Calculated properties

Q: What does HSE06-D3(BJ)//r²SCAN+rVV10 give for the etch step (*N)3Si(NH2) + HF(g) + HF(g) → (*N)2SiF(NH2) + *NH + HF(g) (HF breaking the Si-N back bond, with a second HF as the proton's relay) on a-Si3N4 (NH2 areal density = 4.3 nm⁻², NH areal density = 4.3 nm⁻²) (initial coordination shell of the reacting Si: 4 N at 1.72, 1.75, 1.77 and 1.77 Å, scissile bond 1.77 Å, supercell area 1.16 nm²) (remark: its edge-sharing tetrahedra may be unusually reactive; one patch of a glass that a learned potential made; one site of one small amorphous model; the surface is metastable, as it has a lower form)?
A: The theoretical E_g (thin slab with surface states, after the step, any gaseous product desorbed) is 4.51 eV, the vacuum-aligned highest occupied level of the product slab, free of gaseous products is -5.34 eV and the E_LUMO of the reacted slab (E_vac = 0, any gas product removed) is -0.83 eV.

Q: What does HSE06-D3(BJ)//r²SCAN+rVV10 give for the etch step F2(g) → F (on a further Si and a further Si) + F (on a further Si), with the surface's Si-Si parted (the first reaction of F2 near the Si-O back bond of (*O)2(*SiF)SiF; O inserted in two of its back bonds) on Si(100)-(2×1), with one F on each dimer atom (1.18 nm² cell) (remark: its k-points omit Γ, so the gap may be too wide)?
A: The theoretical pre-reaction bandgap of the thin slab with surface states is 2.03 eV, the vacuum-aligned HOMO level of the starting slab is -7.17 eV, the pre-reaction lowest unoccupied energy level of the slab with respect to vacuum is -5.15 eV and the theoretical band gap of the thin slab with adsorbed products, including surface states is 1.91 eV.

Q: What does HSE06-D3(BJ)//r²SCAN+rVV10 give for the etch step (*O)3Si(CH3) + HF(g) + HF(g) → (*O)2SiF(CH3) + *OH + HF(g) (HF breaking the Si-O back bond, with a second HF as the proton's relay) on amorphous SiO2 with 4.1 Si-CH3 per nm² (at the Si that starts bonded to O at 1.62, O at 1.64, O at 1.67 and C at 1.85 Å, whose 1.62 Å bond breaks, 1.45 nm² cell) (remark: may include the release of crowding strain; one patch of a glass that a learned potential made; one site of one small amorphous model)?
A: The theoretical E_g (thin slab with surface states, after the step, any gaseous product desorbed) is 6.53 eV, the vacuum-aligned highest occupied level of the product slab, free of gaseous products is -7.54 eV and the E_LUMO of the reacted slab (E_vac = 0, any gas product removed) is -1.00 eV.